According to RPBE//r2SCAN+rVV10, Ge(100)-(2×1):H (one H per dimer atom) with 0.8 O per nm² adsorbed (1.28 nm² slab cell) (remark: r2SCAN+rVV10 missed its lab check on level shifts) has a vacuum potential energy step change from the unmodified surface, relative to the deep-slab potential of 0.01 eV.